amorphous SiO2 with 4.1 OH per nm², reaction O-H* + O-SiH(NMe2)2* → (O)2SiH(NMe2)* + HNMe2 (later ligand exchange; following O-H* + SiH(NMe2)3 → O-SiH(NMe2)2* + HNMe2; the grafted Si is bonded to one O of the surface), 1.45 nm² cell by ωB97M-V//r²SCAN+rVV10 with a CCSD(T) cluster correction (remark: not checked against measurements; one patch of a glass that a learned potential made) -> reaction energy ΔE<sub>r</sub> to the isolated products 0.24 eV, surface reaction energy excluding product desorption -0.17 eV, desorption energy of the volatile product 0.41 eV
a-Ga-Zn-O (cation ratio Ga:Zn = 1:1), Zn atom (bonded to 3 O and 1 H; to 4 O without the defect; 1.66 Å from the defect) at an O vacancy holding one H (charge -1; as H on metal; the missing O was bonded to 2 Ga and 2 Zn; nearest metals Ga at 1.3 Å, Zn at 1.8 Å, Zn at 2.1 Å, Zn at 3.2 Å and Zn at 3.4 Å) by r²SCAN (remark: not checked against measurements; a learned potential made the glass; metals trap two of the electrons, and in HSE06 such forms are almost never as stable as charge +1; without the cell's charged background, about 0.2 eV higher per unit of positive charge; with the core hole its sign may differ) -> initial-state Zn 1s binding energy relative to the average for zinc in the defect-free film 0.25 eV, Zn 1s BE shift (initial state only, same atom, defective minus pristine) -0.04 eV
hydroxylated anatase TiO<sub>2</sub>(001) with a terminal OH coverage of 4.7 per nm², in which 4.7 OH per nm² have been replaced by F, 1.28 nm² slab cell by rev-vdW-DF2//r²SCAN+rVV10 -> vacuum level shift relative to the unmodified surface, referenced to the electrostatic potential deep in the slab 0.93 eV
pristine iridium (111) substrate, Cl atom (in Cl3Si; bonded to Si; one of 2 alike) of reacted Si2Cl6 (split into Cl2Si (on Ir), Cl3Si (on Ir) and Cl (on Ir)), coverage = 0.98/nm2 by r²SCAN+rVV10 (remark: other products may be lower) -> bond distance R(Cl–Si) 2.06 Å, perpendicular height above the outermost heavy atom of the adsorbate-free substrate 3.7 Å
rutile TiO<sub>2</sub>–ZrO<sub>2</sub> with (110) superlattice ordering, sublayers of 2 and 2 cation planes, respectively, stress-free P-1 structure by HSE06 on r²SCAN+rVV10 geometries (remark: not checked against measurements) -> calculated bandgap energy 3.95 eV
O vacancy with 2 added H atoms near the amorphous HfO<sub>2</sub>/amorphous In<sub>3</sub>GaZn<sub>2</sub>O<sub>8</sub> interface, z = 0.1 Å into amorphous HfO<sub>2</sub>, with z = 0 at interface 1 by HISS (remark: one site in one model; a lower structure may be missing; the passivant doesn't stay bonded at the defect; not checked against measurements) -> E<sub>b</sub> relative to 2 free H atoms (positive if bound), at fixed charge q = +2 4.89 eV, energy required to remove 2 H as free atoms, with E<sub>F</sub> at the CBM of amorphous In<sub>3</sub>GaZn<sub>2</sub>O<sub>8</sub> 4.89 eV
reaction AlH3(N(CH3)3)* → AlH2(N(CH3)3)* + H* on Al/Ni-terminated NiAl(110) precovered with 2.4 acac per nm², 1.64 nm² cell, acac: acetylacetonate by optB88-vdW//rev-vdW-DF2 (remark: the same calculation in rev-vdW-DF2 missed its lab check on clean surfaces' barriers) -> forward barrier E<sub>a</sub>,fwd, referenced to the adsorbed reactant 0.28 eV, TS energy vs. gas-phase reactant -1.50 eV
polar orthorhombic (Pca21) HfO2 with Ta on 6.25% of the cation sites and N on 3.12% of the anion sites, stress-free, one quasi-random Hf30Ta2O62N2 cell by HSE (remark: not checked against measurements) -> calculated bandgap energy (counting any defect levels) 5.07 eV
zinc-blende GaP, Cu substituting for Ga, 1×10²⁰ cm⁻³ of defects in the -2 charge state, neglecting phonon-carrier scattering by HSE06 (partly with r²SCAN force constants) + T-matrix and Boltzmann transport (remark: the same calculation in r2SCAN missed its lab check on dopants that give free carriers; the defect's scattering is probably a little low; the change in the bonds probably reaches beyond the atoms calculated) -> κ<sub>L</sub> at 200 K 124 W/m-K, κ<sub>L</sub> at 400 K 61.6 W/m-K, κ<sub>L</sub> at 600 K 40.0 W/m-K
Si<sub>0.5</sub>Ge<sub>0.5</sub>(100)-(2×1) at 1 ML H coverage (one H on each dimer atom), band of the antisymmetric Hf-N stretch of N bonded to two C and Hf (mixed with the rock of CH3 bonded to N; 2 modes per cell) at the reacting site after the step Si-H* + Hf(NMe2)4 → Si-Hf(NMe2)3* + HNMe2, 1.2 nm² per periodic cell by GGA-PBEsol (remark: one random arrangement of the alloy; the product may have lower forms) -> mean bond length ⟨r⟩ of the stretching bonds 2.005 Å
S diffusion along the Σ5 (310)[001] symmetric tilt grain boundary in fcc Ag by GGA-PBEsol (remark: the same calculation in r2SCAN missed its lab check; may depend on the cell's width) -> E<sub>m</sub>^[1-30] (S interstitial/interstitialcy) 0.90 eV
elementary step Ir(cyclo[CCHCHCHCH])* → Ir* + cyclo[CCHCHCHCH]* over IrAl(110) with mixed Al/Ir termination by harmonic transition-state theory on optB88-vdW//rev-vdW-DF2 (remark: the same calculation in rev-vdW-DF2 missed its lab check on barriers) -> log10 of the forward rate constant in s⁻¹ at 200 °C 1.0, log10 of the forward rate constant in s⁻¹ at 300 °C 3.2, log10 of the forward rate constant in s⁻¹ at 400 °C 4.7, log10 of the reverse rate constant in s⁻¹ at 300 °C, per site at unit coverages 11.8